Simulation summary

We ran M08-HX on wurtzstannite copper zinc tin sulphide (pressure: 8 GPa) and found that its calculated band gap is 4.51 eV.

We ran hybrid DFT (HSE06) on Mg2ZrAg in #139 and found that its calculated band gap is 0.00 eV.

When CuGa2PS2 in #119 (uniaxial strain ε = +3% along [001]) is calculated with sX-LDA, the calculated band gap is 1.55 eV.

When Sb4SSe3Te2 in #160 ((0001) biaxial strain, ε∥ = -3%, ε⊥ = 0) is calculated with r2SCAN+D3(BJ), the calculated band gap is 0.27 eV.